First-principles data

- BaSrTi2O6 in Cm, -0.5% uniaxial deformation along [010]: rigid-ion Morse (force field) (remark: doubtful) strain energy 0.135 meV atom⁻¹, σ_uniaxial (tensile > 0) -0.720 GPa
- Si5C3Ge2 in Cm, +2.4% uniaxial deformation along [001]: PET-OMat-S (machine-learned potential) strain energy 4.848 meV atom⁻¹, σ_uniaxial (tensile > 0) 4.325 GPa
- Y5Ni2Bi in I4/mcm, +1.2% biaxial strain in the (001) plane: PBEsol strain energy 1.586 meV atom⁻¹, mean in-plane stress σ∥ (positive = tensile) 0.854 GPa
- Cd4S3Se in Amm2, +3% [010] uniaxial strain, lateral dimensions fixed: Stillinger-Weber (force field) strain energy 7.653 meV atom⁻¹, σ_uniaxial (tensile > 0) 3.161 GPa
- Zr2S3Te in Pmn21, ε_biax = -1% in the (010) plane: LDA strain energy 2.394 meV atom⁻¹, mean in-plane stress σ∥ (positive = tensile) -1.598 GPa
- Nd2O2Se in P-3m1, +1% biaxial strain in the (0001) plane: PBE (remark: doubtful) strain energy 1.807 meV atom⁻¹
- ZnSiO3 in Ibam, +3% biaxial strain in the (001) plane: PBEsol strain energy 10.68 meV atom⁻¹, mean in-plane stress σ∥ (positive = tensile) 4.199 GPa
- BaPbZr2O6 in Amm2, biaxially strained by +2.4% in the (001) plane, cell otherwise fixed: PET-OMat-S (machine-learned potential) strain energy 16.90 meV atom⁻¹, mean in-plane stress σ∥ (positive = tensile) 7.082 GPa
- Ca2Ge in Pnma, biaxially strained by -1.5% in the (001) plane, cell otherwise fixed: PBEsol strain energy 3.753 meV atom⁻¹, mean in-plane stress σ∥ (positive = tensile) -1.364 GPa
- InGa3Te4 in P3m1, +1.5% uniaxial strain along [1-100]: PBE+D3 strain energy 1.239 meV atom⁻¹, σ_uniaxial (tensile > 0) 0.827 GPa
- KMgScN2 in P-4m2, +2.4% [001] uniaxial strain, lateral dimensions fixed: PBEsol strain energy 2.227 meV atom⁻¹, σ_uniaxial (tensile > 0) 1.548 GPa
- Ti2TaW3 in P3m1, biaxially strained by +1.6% in the (0001) plane, cell otherwise fixed: EAM (force field) strain energy 11.56 meV atom⁻¹, mean in-plane stress σ∥ (positive = tensile) 6.679 GPa